Calculations on cubic Ta3Pt (No. 223) with TPSS yield a density of states within about 0.4 eV of the Fermi level of 1.006 states/eV per atom.

Calculations on Ti2CSb (R-3m) with r2SCAN+rVV10 yield a density of states within about 0.4 eV of the Fermi level of 0.782 states/eV per atom.

With DFT-PBEsol, we obtain for cubic Ta3Fe (No. 223) a density of states within about 0.4 eV of the Fermi level of 0.746 states/eV per atom.

Calculations on a neutral Au monovacancy (V_Au) in tetragonal Sr2AuBi (No. 123) (32-atom supercell) with DFT-HSE06 yield a density of states within about 0.4 eV of the Fermi level of 0.270 states/eV per atom.

With BEEF-vdW, we obtain for a neutral Pt vacancy in MgPt2Pd8 (P-1) (33-atom cell) a density of states within about 0.4 eV of the Fermi level of 1.296 states/eV per atom.

Calculations on neutral Xe at an interstitial site (Xe_i) in tetragonal YRhAu2 (No. 119) (32-atom supercell) with r2SCAN+D3(BJ) (remark: doubtful: a label or description may not fit the structure that was computed) yield a density of states within about 0.4 eV of the Fermi level of 0.378 states/eV per atom.

Calculations on monoclinic La3Ru2Zn9 (No. 12) with HISS yield a density of states within about 0.4 eV of the Fermi level of 0.495 states/eV per atom.

With MS-PBEl, we obtain for neutral O at an interstitial site (O_i) in orthorhombic Au5Ag (No. 38) (36-atom supercell) a density of states within about 0.4 eV of the Fermi level of 0.306 states/eV per atom.